DFT results

Q: What does DFT-PBEsol give for the Rb(Ba) defect in Ba2MgPd4In3 (#21) (1 in 6)?
A: The substitution energy E_sub is 1.66 eV.

Q: What does DFT-r2SCAN give for the In(Ge) defect in a sheet of SnGeTe3 (1 in 6)?
A: The substitution energy E_sub is -0.18 eV.

Task: estimate the DFT-HSE06 result for the Ni(Nb) defect in NbAu2 (#191) (1 in 9) (remark: doubtful).
Answer: substitution energy E_sub 1.73 eV

Task: estimate the DFT-r2SCAN result for the S(O) defect (5-fold site) in Na2BaMgP2O8 (#147) (1 in 24).
Answer: substitution energy E_sub 3.36 eV

Task: estimate the r2SCAN-L result for the Cl(S) defect in Zr2AgS4 (#227) (1 in 32) (remark: doubtful: it includes the strain energy of another functional's geometry).
Answer: substitution energy E_sub 0.24 eV

Task: estimate the DFT-HSE06 result for the Pb(Ag) defect (next to 8 Ag, 2 Al and 2 In) in ordered Ag3In0.5Al0.5 (#123) (1 in 24).
Answer: substitution energy E_sub 0.70 eV

Task: estimate the optB88-vdW result for the Si(O) defect in rutile-type ruthenium(IV) oxide (1 in 16) (remark: doubtful: it includes the strain energy of another functional's geometry).
Answer: substitution energy E_sub 4.95 eV

Task: estimate the DFT-r2SCAN result for Pb substituting for Al (site 2 of 2) in InGaAlSb3 (Pm) (1 in 4).
Answer: substitution energy E_sub 1.10 eV

Q: What does r2SCAN+rVV10 give for a vanadium-on-Mo substitution in β-molybdenum diboride (#166) (1 in 8)?
A: The substitution energy E_sub is -0.68 eV.

Task: estimate the optB88-vdW result for Y substituting for Sr (9-fold site) in Sr5Ag2Zn (Fmmm) (1 in 20) (remark: doubtful: it includes the strain energy of another functional's geometry).
Answer: substitution energy E_sub 0.56 eV

Q: What does DFT-HSE06 give for S substituting for P in PdWP2 (P63/mmc) (1 in 16)?
A: The substitution energy E_sub is 0.15 eV.

Q: What does r2SCAN+D3(BJ) give for Zr substituting for Sc in LiSc2RuO6 (P21/c) (1 in 8) (remark: not the ground state; doubtful: it includes the strain energy of another functional's geometry)?
A: The substitution energy E_sub is -0.59 eV.